{"formula": "gas-phase ligand exchange between InF₃ and GeH₄ to form InHF₂ and GeH₃F", "xc": "ωB97X-D3(BJ)", "activation entropy at 298 K and 1 bar (from separated reactants, singlet path) [J/(mol K)]": -130.5, "zero-point contribution to the activation enthalpy (from separated reactants, singlet path) [kJ/mol]": 3.9}
{"formula": "vapor-phase exchange reaction [Nb(N(CH₃)₂)5] + Si₂H₆ → [NbH(N(CH₃)₂)4] + CH₃N(CH₃)SiH₂SiH₃", "xc": "ωB97X-D3(BJ)", "activation entropy at 298 K and 1 bar (from separated reactants, singlet path) [J/(mol K)]": -201.2, "zero-point contribution to the activation enthalpy (from separated reactants, singlet path) [kJ/mol]": 17.0}
{"formula": "gas-phase silylation reaction CuI + SiH₂Cl₂ → Cu(SiHCl₂) + HI", "xc": "ωB97X-D3(BJ)", "activation entropy at 298 K and 1 bar (from separated reactants, singlet path) [J/(mol K)]": -127.2, "zero-point contribution to the activation enthalpy (from separated reactants, singlet path) [kJ/mol]": -7.3}
{"formula": "the gas-phase protolysis Ta(CH3)3ClF + HF → Ta(CH3)3F2 + HCl", "xc": "ωB97X-D3(BJ)", "activation entropy at 298 K and 1 bar (from separated reactants, singlet path) [J/(mol K)]": -155.9, "zero-point contribution to the activation enthalpy (from separated reactants, singlet path) [kJ/mol]": 1.8}
{"formula": "protonolysis reaction Nb(CH₃)₃Cl₂(g) + HI(g) → Nb(CH₃)₃ClI(g) + HCl(g)", "xc": "ωB97X-D3(BJ)", "activation entropy at 298 K and 1 bar (from separated reactants, singlet path) [J/(mol K)]": -161.3, "zero-point contribution to the activation enthalpy (from separated reactants, singlet path) [kJ/mol]": 4.2}
{"formula": "the gas-phase protolysis WBr5 + N2H4 → W(NH2NH)Br4 + HBr", "xc": "ωB97X-D3(BJ)", "activation entropy at 298 K and 1 bar (from separated reactants, doublet path) [J/(mol K)]": -183.2, "zero-point contribution to the activation enthalpy (from separated reactants, doublet path) [kJ/mol]": -7.9}
{"formula": "the gas-phase protolysis MoOCl4 + PH3 → MoO(PH2)Cl3 + HCl", "xc": "ωB97X-D3(BJ)", "activation entropy at 298 K and 1 bar (from separated reactants, singlet path) [J/(mol K)]": -152.1, "zero-point contribution to the activation enthalpy (from separated reactants, singlet path) [kJ/mol]": -0.2}
{"formula": "the gas-phase oxidative addition Mo(EtCp)2 + H2O → MoH(EtCp)2(OH)", "xc": "ωB97X-D3(BJ)", "activation entropy at 298 K and 1 bar (from separated reactants, singlet path) [J/(mol K)]": -172.5, "zero-point contribution to the activation enthalpy (from separated reactants, singlet path) [kJ/mol]": 2.4}
{"formula": "protonolysis reaction Si(CH₃)(NH₂)₃(g) + NH₃(g) → Si(NH₂)₄(g) + CH₄(g)", "xc": "ωB97X-D3(BJ)", "activation entropy at 298 K and 1 bar (from separated reactants, singlet path) [J/(mol K)]": -167.3, "zero-point contribution to the activation enthalpy (from separated reactants, singlet path) [kJ/mol]": 0.7}
{"formula": "protonolysis reaction SiBr₄(g) + PH₃(g) → PH₂SiBr₃(g) + HBr(g)", "xc": "ωB97X-D3(BJ)", "activation entropy at 298 K and 1 bar (from separated reactants, singlet path) [J/(mol K)]": -137.3, "zero-point contribution to the activation enthalpy (from separated reactants, singlet path) [kJ/mol]": 1.9}
{"formula": "gas-phase silylation Hf(N(CH3)2)3Cp + SiH4 → Hf(N(CH3)2)2(SiH3)Cp + HN(CH3)2", "xc": "ωB97X-D3(BJ)", "activation entropy at 298 K and 1 bar (from separated reactants, singlet path) [J/(mol K)]": -158.8, "zero-point contribution to the activation enthalpy (from separated reactants, singlet path) [kJ/mol]": 11.4}
{"formula": "protonolysis reaction SnCl₃I(g) + HI(g) → SnCl₂I₂(g) + HCl(g)", "xc": "ωB97X-D3(BJ)", "activation entropy at 298 K and 1 bar (from separated reactants, singlet path) [J/(mol K)]": -140.7, "zero-point contribution to the activation enthalpy (from separated reactants, singlet path) [kJ/mol]": -2.6}
{"formula": "gas-phase silylation reaction SnCl₂ + SiHCl₃ → Sn(SiCl₃)Cl + HCl", "xc": "ωB97X-D3(BJ)", "activation entropy at 298 K and 1 bar (from separated reactants, singlet path) [J/(mol K)]": -156.8, "zero-point contribution to the activation enthalpy (from separated reactants, singlet path) [kJ/mol]": -7.7}
{"formula": "gas-phase ligand exchange between InH₂(CH₃) and SiH₄ to form InH₃ and SiH₃CH₃", "xc": "ωB97X-D3(BJ)", "activation entropy at 298 K and 1 bar (from separated reactants, singlet path) [J/(mol K)]": -150.9, "zero-point contribution to the activation enthalpy (from separated reactants, singlet path) [kJ/mol]": 10.5}
{"formula": "gas-phase protolysis SiCl(CH3)3 + CH3C(O)OH → Si(CH3)3(OC(CH3)(O)) + HCl", "xc": "ωB97X-D3(BJ)", "activation entropy at 298 K and 1 bar (from separated reactants, singlet path) [J/(mol K)]": -179.2, "zero-point contribution to the activation enthalpy (from separated reactants, singlet path) [kJ/mol]": 3.5}
{"formula": "the gas-phase ligand exchange WOF4 + SiH(CH3)3 → WH(O)F3 + SiF(CH3)3", "xc": "ωB97X-D3(BJ)", "activation entropy at 298 K and 1 bar (from separated reactants, singlet path) [J/(mol K)]": -171.2, "zero-point contribution to the activation enthalpy (from separated reactants, singlet path) [kJ/mol]": 4.4}
{"formula": "the gas-phase protolysis Ga(CH3)2(OH) + H2O → Ga(CH3)(OH)2 + CH4", "xc": "ωB97X-D3(BJ)", "activation entropy at 298 K and 1 bar (from separated reactants, singlet path) [J/(mol K)]": -152.2, "zero-point contribution to the activation enthalpy (from separated reactants, singlet path) [kJ/mol]": -1.6}
{"formula": "gas-phase Ir(acac)(cod) + CH₃CH₂I oxidative addition yielding Ir(C₂H₅)(acac)(cod)I", "case": "acac: acetylacetonate, cod: 1,5-cyclooctadiene", "xc": "ωB97X-D3(BJ)", "activation entropy at 298 K and 1 bar (from separated reactants, singlet path) [J/(mol K)]": -183.8, "zero-point contribution to the activation enthalpy (from separated reactants, singlet path) [kJ/mol]": 0.0}
{"formula": "protolysis reaction Ta(CH₃)₃Cl₂(g) + CH₃C(O)OH(g) → Ta(CH₃C(O)O)(CH₃)₃Cl(g) + HCl(g)", "xc": "ωB97X-D3(BJ)", "activation entropy at 298 K and 1 bar (from separated reactants, singlet path) [J/(mol K)]": -185.3, "zero-point contribution to the activation enthalpy (from separated reactants, singlet path) [kJ/mol]": -6.9}
{"formula": "gas-phase ligand exchange between RuOF₄ and SiH(CH₃)₃ to form RuH(O)F₃ and SiF(CH₃)₃", "xc": "ωB97X-D3(BJ)", "activation entropy at 298 K and 1 bar (from separated reactants, singlet path) [J/(mol K)]": -169.1, "zero-point contribution to the activation enthalpy (from separated reactants, singlet path) [kJ/mol]": 3.8}
{"formula": "gas-phase reaction between Ti(CH₃)Cl₃ and SiF₂ yielding the insertion product Ti(SiF₂CH₃)Cl₃", "xc": "ωB97X-D3(BJ)", "activation entropy at 298 K and 1 bar (from separated reactants, singlet path) [J/(mol K)]": -146.2, "zero-point contribution to the activation enthalpy (from separated reactants, singlet path) [kJ/mol]": 1.5}